When C10H8Br2I2Sb2Pt (P-1) is calculated with rVV10, the average volume per atom is 16 A^3/atom. When NiPd$_{5}$ (#12) is calculated with EAM (force field), the average volume per atom is 14 A^3/atom. When LuCoIr$_{4}$ (#65) (pressurized to 10 GPa) is calculated with DFT (PBEsol), the average volume per atom is 15 A^3/atom. We ran CHGNet 0.3.0 (machine-learned potential) on Mg$_{5}$PdIn$_{2}$ (#139) ((001) biaxial strain, ε = -0.5%) and found that its average volume per atom is 20 A^3/atom.